First-principles data

With rev-vdW-DF2, we obtain for a free-standing 2D crystal of Sc2Ge2S5 (No. 164) (1-layer slab) a cleavage energy of 0.29 J/m². Calculations on a neutral Ti-on-Pt antisite in half-Heusler TiPtGe (F-43m) (48-atom cell) with DFT (PBEsol) yield a net spin moment of the cell of 4 μB and a largest spin moment on one atom of 1.012 μB.